First-principles data

DFT-PBE gives lead hafnium titanium oxide (Pb2HfTiO6) (space group P4mm) a hole eff. mass (directional harmonic avg.) of 0.553 m_0.
DFT-PBEsol predicts that InGaO3 II (+2% equibiaxial strain in (0001)) has a hole eff. mass (directional harmonic avg.) of 1.508 m_0, a strain energy per atom of 7.710 meV per atom and a mean in-plane stress (negative in compression) of 5.330 GPa.
r²SCAN+D3(BJ) gives ordered Ge0.5Si0.5O2 (space group C2) (P = 12 GPa) (remark: doubtful) a hole eff. mass (directional harmonic avg.) of 3.076 m_0.
DFT (LDA) gives ZnGaAlO4 (space group R3m) (+2.25% shear strain between [11-20] and [1-100]) (remark: doubtful) a hole eff. mass (directional harmonic avg.) of 1.247 m_0.